| Compound | Space group | Case | Theory | Result |
|---|---|---|---|---|
| TiMnAl2 | P4/mmm | - | PBEsol+DMFT | largest paramagnetic-state d-shell local moment at long times 2.673 Bohr magnetons; largest instantaneous d-shell moment m_inst 3.036 Bohr magnetons |
| NbW | - | (111) slab, about 7 Å thick, with tantalum in place of the outermost niobium | PBEsol+DMFT | largest paramagnetic-state d-shell local moment at long times 0.079 Bohr magnetons; largest instantaneous d-shell moment m_inst 1.696 Bohr magnetons; quasiparticle mass enhancement factor m*/m_b 1.016 |
| tetragonal Ir₃La₂NiP₄ | P4̄m2 | neutral lanthanum monovacancy (VLa), 40-site supercell | PBEsol+DMFT | largest paramagnetic-state d-shell local moment at long times 0.096 Bohr magnetons; largest instantaneous d-shell moment m_inst 1.014 Bohr magnetons |
| TiIrSi | P31m | neutral Si vacancy (next to 6 Ir and 3 Ti), 27-atom cell | PBEsol+DMFT | largest paramagnetic-state d-shell local moment at long times 0.141 Bohr magnetons; largest instantaneous d-shell moment m_inst 1.596 Bohr magnetons |